Computed values

Calculations on La in place of Hf at the 180° domain wall on (010) in polar orthorhombic (Pca21) Hf0.5Zr0.5O2 (with the tetragonal pattern reversed and the polar layers in register, which is locally Pbca, cations ordered in planes that alternate along c, charge -1, defect at (0, 0, 0) of the non-polar parent's cell, one defect per 53 Å² of wall, wall moving with oxygen crossing the cation plane) with r2SCAN+rVV10 (remark: not checked against measurements) yield a ΔE‡ for motion of the undefected domain wall, same area of wall of 0.743 eV.
Calculations on W substituting for Nb at a (11$\bar{2}$0)-oriented 180° domain wall in R3c LiNbO$_3$ (Y-wall, charge state +1, defect site (0.5, 0.5, 0.5) in rhombohedral coordinates of the non-polar reference structure, 82 Å² wall area per defect) with r2SCAN+rVV10 (remark: not checked against measurements) yield a ΔE‡ for motion of the undefected domain wall, same area of wall of 0.212 eV.
With PBEsol on r2SCAN+rVV10 geometries, we obtain for H$_i$⁺ bonded to O at the 180° domain boundary on the (010) plane in polar Pca2₁ HfO$_2$ (with the tetragonal pattern reversed and the polar layers in register, which is locally Pbca, charge +1, defect at (0.25, 0.25, 0.25) of the non-polar parent's cell, 4-fold O site, one defect per 53 Å² of wall, wall moving with oxygen staying in its cation tetrahedron) (remark: not checked against measurements) a ΔE‡ for motion of the undefected domain wall, same area of wall of 1.937 eV.
Calculations on the Ti-site Fe dopant–oxygen vacancy complex at the 180° (100) domain wall in tetragonal BaTiO$_3$ (a and b axes locked to SrTiO$_3$, migration of a wall held planar, one defect pair per 65 Å² of wall, overall charge +1, nonpolar parent-cell positions (0.5, 0.5, 0.5) and (0.5, 0.5, 0)) with PBEsol on r2SCAN+rVV10 geometries (remark: not checked against measurements) yield a ΔE‡ for motion of the undefected domain wall, same area of wall of 0.307 eV.
With HSE06 on r2SCAN+rVV10 geometries, we obtain for O dopant on the N sublattice at the (10$\bar{1}$0)-plane 180° domain wall in wurtzite AlN (zigzag IDB*, ε$_{xx}$ = ε$_{yy}$ = -2% with z along the polar axis, charge q = +1, 1 defect per 92 Å² of domain wall, wall displaced as a flat plane) (remark: not checked against measurements) a ΔE‡ for motion of the undefected domain wall, same area of wall of 3.769 eV.
With HSE06 on r2SCAN+rVV10 geometries, we obtain for Ta in place of Ga at the 180° domain wall on (10-10) in wurtzite GaN (the zigzag inversion boundary IDB*, charge +2, one defect per 99 Å² of wall, wall moving held flat) (remark: not checked against measurements) a ΔE‡ for motion of the undefected domain wall, same area of wall of 3.425 eV.
With HSE06 on r2SCAN+rVV10 geometries, we obtain for Y substituting for Hf paired with an O vacancy at the 180° domain wall on (010) in polar orthorhombic (Pca2₁) HfO$_2$ (same tetragonal distortion in both domains, no polar-layer offset, q = +1, complex at nonpolar parent coordinates (0, 0, 0) and (0.25, -0.25, 0.25), 3-coordinate O site, 53 Å² of DW per complex, DW motion without O leaving its cation tetrahedron) (remark: not checked against measurements) a ΔE‡ for motion of the undefected domain wall, same area of wall of 0.254 eV.
With PBEsol on r2SCAN+rVV10 geometries, we obtain for Y substituting for Hf paired with an O vacancy at the 180° domain wall on (010) in polar orthorhombic (Pca2₁) Hf$_{0.5}$Zr$_{0.5}$O$_2$ (for a complex in the +1 charge state at (0, 0, 0) and (0.25, -0.25, 0.25) of the nonpolar parent cell, one per 53 Å² of wall, 3-fold oxygen site, cation layers alternating along c, tetragonal distortion inverted, polar layers in registry, Pbca-like wall advancing as O moves through the cation plane) (remark: not checked against measurements) a ΔE‡ for motion of the undefected domain wall, same area of wall of 0.729 eV.
With r2SCAN on r2SCAN+rVV10 geometries, we obtain for N dopant on the O site at the 180° (010) domain wall in orthorhombic Pca2_1 HfO$_2$ (with the tetragonal pattern reversed and the polar layers in register, which is locally Pbca, charge -1, defect at (0.25, 0.75, 0.25) of the non-polar parent's cell, 3-fold O site, one defect per 53 Å² of wall, wall moving with oxygen staying in its cation tetrahedron) (remark: not checked against measurements) a ΔE‡ for motion of the undefected domain wall, same area of wall of 2.063 eV.
Calculations on Al in place of Zr paired with a vacancy of O at the 180° domain wall on (010) in polar orthorhombic (Pca21) ZrO2 (with the tetragonal pattern reversed and the polar layers in register, which is locally Pbca, charge +1, defect at (0, 0, 0) and (0.25, -0.25, -0.25) of the non-polar parent's cell, 3-fold O site, one defect per 54 Å² of wall, wall moving with oxygen crossing the cation plane) with PBEsol on r2SCAN+rVV10 geometries (remark: not checked against measurements) yield a ΔE‡ for motion of the undefected domain wall, same area of wall of 0.650 eV.
Calculations on F dopant on the O site at the 180° (010) domain wall in orthorhombic Pca2_1 HfO$_2$ (defect of charge +1 at the 3-coordinated O site (0.25, 0.75, 0.25) in paraelectric parent coordinates, one per 53 Å² of wall, tetragonal pattern unreversed, polar layers unshifted, oxygen staying within its cation tetrahedron as the wall advances) with LDA on r2SCAN+rVV10 geometries (remark: not checked against measurements) yield a ΔE‡ for motion of the undefected domain wall, same area of wall of 0.191 eV.
With HSE06 on r2SCAN+rVV10 geometries, we obtain for the Gd_Hf defect at the head-to-tail 90° (011) domain wall in Pca21 HfO$_2$ ((a,c,b) twin with b and c interchanged, q = -1, defect site (0, 0, 0) in the nonpolar reference cell, 1 defect per 74 Å² of DW, DW migration with each O staying inside its cation tetrahedron) (remark: not checked against measurements) a ΔE‡ for motion of the undefected domain wall, same area of wall of 0.060 eV.
Calculations on Al dopant on the Hf site at the 180° (010) domain wall in orthorhombic Pca2_1 HfO$_2$ (with the tetragonal pattern reversed and the polar layers in register, which is locally Pbca, charge -1, defect at (0, 0, 0) of the non-polar parent's cell, one defect per 53 Å² of wall, wall moving with oxygen staying in its cation tetrahedron) with PBEsol on r2SCAN+rVV10 geometries (remark: not checked against measurements) yield a ΔE‡ for motion of the undefected domain wall, same area of wall of 1.937 eV.
Calculations on Ti in place of Hf at the 180° domain wall on (100) in polar orthorhombic (Pca21) HfO2 (with the tetragonal pattern kept and the polar layers in register, charge 0, defect at (0, 0, 0) of the non-polar parent's cell, one defect per 51 Å² of wall, wall moving with oxygen staying in its cation tetrahedron) with HSE06 on r2SCAN+rVV10 geometries (remark: not checked against measurements; depends on the cell's width) yield a ΔE‡ for motion of the undefected domain wall, same area of wall of 0.337 eV.
With HSE06 on r2SCAN+rVV10 geometries, we obtain for Sc dopant on the Hf site at the 180° (010) domain wall in orthorhombic Pca2_1 Hf$_{0.5}$Zr$_{0.5}$O$_2$ (same tetragonal pattern in both domains, no polar-layer offset, cation species alternating by plane along [001], defect charge -1, site (0, 0, 0) of the nonpolar parent cell, wall area per defect 53 Å², wall moving by the shift-inside path (O stays within its cation tetrahedron)) (remark: not checked against measurements) a ΔE‡ for motion of the undefected domain wall, same area of wall of 0.145 eV.
Calculations on a proton bound to O at the 180° domain wall on (100) in polar orthorhombic (Pca21) Hf0.5Zr0.5O2 (with the tetragonal pattern kept and the polar layers in register, cations ordered in planes that alternate along c, charge +1, defect at (0.25, 0.25, 0.25) of the non-polar parent's cell, 4-fold O site, one defect per 51 Å² of wall, wall moving with oxygen staying in its cation tetrahedron) with r2SCAN on r2SCAN+rVV10 geometries (remark: not checked against measurements; depends on the cell's width) yield a ΔE‡ for motion of the undefected domain wall, same area of wall of 0.292 eV.
Calculations on Hf substituting for Nb at a (11$\bar{2}$0)-oriented 180° domain wall in R3c LiNbO$_3$ (Y-wall, charge state -1, defect site (0, 0, 0) in rhombohedral coordinates of the non-polar reference structure, 82 Å² wall area per defect) with r2SCAN+rVV10 (remark: not checked against measurements) yield a ΔE‡ for motion of the undefected domain wall, same area of wall of 0.212 eV.
Calculations on La in place of Hf at the 180° domain wall on (100) in polar orthorhombic (Pca21) HfO2 (with the tetragonal pattern kept and the polar layers in register, charge -1, defect at (0, 0, 0) of the non-polar parent's cell, one defect per 51 Å² of wall, wall moving with oxygen staying in its cation tetrahedron) with HSE06 on r2SCAN+rVV10 geometries (remark: not checked against measurements; depends on the cell's width) yield a ΔE‡ for motion of the undefected domain wall, same area of wall of 0.337 eV.
With LDA on r2SCAN+rVV10 geometries, we obtain for a 180° domain wall on (10$\bar{1}$0) in wurtzite-type GaN containing a N vacancy (zigzag inversion domain boundary (IDB*), charge state q = +1, one defect per 99 Å² of wall, planar wall motion) (remark: not checked against measurements) a ΔE‡ for motion of the undefected domain wall, same area of wall of 3.459 eV.
With r2SCAN+rVV10, we obtain for a 180° domain wall on (10$\bar{1}$0) in wurtzite-type AlN containing a N vacancy (zigzag IDB*, ε$_{xx}$ = ε$_{yy}$ = +4% with z along the polar axis, charge q = +1, 1 defect per 94 Å² of domain wall, wall displaced as a flat plane) (remark: not checked against measurements) a ΔE‡ for motion of the undefected domain wall, same area of wall of 2.007 eV.
With r2SCAN+rVV10, we obtain for a vacant O site at the 180° domain wall lying in the (010) plane of the polar o-phase (Pca2₁) of Hf$_{0.5}$Zr$_{0.5}$O$_2$ (same sign of tetragonal distortion in both domains, no polar-layer offset, cations layered along [001], defect of charge +2 at fractional coordinates (0.25, 0.75, 0.25) of the paraelectric parent, 3-coordinated oxygen site, wall area 53 Å² per defect, oxygen stays within its cation tetrahedron as the wall moves) (remark: not checked against measurements) a ΔE‡ for motion of the undefected domain wall, same area of wall of 0.141 eV.
With LDA on r2SCAN+rVV10 geometries, we obtain for Ce dopant on the Al sublattice at the (10$\bar{1}$0)-plane 180° domain wall in wurtzite AlN (zigzag inversion domain boundary (IDB*), charge state q = +1, one defect per 93 Å² of wall, planar wall motion) (remark: not checked against measurements) a ΔE‡ for motion of the undefected domain wall, same area of wall of 2.976 eV.
Calculations on a vacant O site at the 180° domain wall lying in the (100) plane of the polar o-phase (Pca2₁) of HfO$_2$ (with the tetragonal pattern reversed and the polar layers in register, charge 0, defect at (0.25, 0.75, 0.25) of the non-polar parent's cell, 3-fold O site, one defect per 51 Å² of wall, wall moving with oxygen crossing the cation plane) with LDA on r2SCAN+rVV10 geometries (remark: not checked against measurements) yield a ΔE‡ for motion of the undefected domain wall, same area of wall of 0.124 eV.
With r2SCAN+rVV10, we obtain for Mg substituting for Li at a (11$\bar{2}$0)-oriented 180° domain wall in R3c LiNbO$_3$ (Y-wall, charge state +1, defect site (0.25, 0.25, 0.25) in rhombohedral coordinates of the non-polar reference structure, 82 Å² wall area per defect) (remark: not checked against measurements) a ΔE‡ for motion of the undefected domain wall, same area of wall of 0.212 eV.